Simulation summary

When the Li_i-Zn_Ga associate in beta-Ga2O3 (C2/m) (in its lowest form at each charge) is calculated with hybrid DFT (HSE06) (remark: the supercell may bias an open shell's anisotropy; a charge isn't stable at this strain; not checked against measurements), the formation enthalpy change of the defect in charge state +1 with -2% equibiaxial strain in the (001) plane, Fermi energy at the valence-band edge is 508 meV.
When the Si_Zn-Cu_Zn associate in B4 ZnO (in its lowest form at each charge) is calculated with hybrid DFT (HSE06) (remark: a doubtful electronic state; it may have changed its form; not checked against measurements), the formation enthalpy change of the defect in charge state +2 with -2% equibiaxial strain in the (001) plane, Fermi energy at the valence-band edge is 78 meV.